DFT results

compound; symmetry; functional; calculated band gap [eV]
trigonal Cd₆S₅Se; P31m; HSE12; 2.42
monoclinic AlSe₂; C2/m; DD-r2SCANH; 1.55
TiAg5; P-62m; HSE06; 0.00
HgGeF6; R-3; DD-RSH-CAM; 8.63